Task: estimate the r2SCAN ΔSCF result for an O atom (neighbours Ga at 1.81 Å (which has 4 O), Zn at 1.97 Å (4 O), In at 2.08 Å (6 O)) in amorphous InGaZnO4 (defect-free, quenched sample 6) (remark: not checked against measurements; a learned potential made the glass).
Answer: O 1s XPS binding energy shift vs. the mean over O atoms in the defect-free film -0.14 eV